* Pb2CdNpO6 [P21/c]: r2SCAN+U net moment 0.00 μB/atom
* FeNi2Pt9 [P4/mmm]: r2SCAN meta-GGA net moment 0.68 μB/atom
* Rb2CuF4 [Cmce]: r2SCAN meta-GGA net moment 0.14 μB/atom
* YMg3Ni7Rh [R3m]: r2SCAN meta-GGA net moment 0.19 μB/atom
* Sc3ZnC [Pm-3m]: r2SCAN meta-GGA net moment 0.18 μB/atom
* TiCr2Pt9 [P4/mmm]: r2SCAN meta-GGA net moment 0.50 μB/atom
* BaMn2As2 (barium manganese arsenide) [I4/mmm]: r2SCAN meta-GGA net moment 0.00 μB/atom
* Sc6RuAs2 [P-62m]: r2SCAN meta-GGA net moment 0.09 μB/atom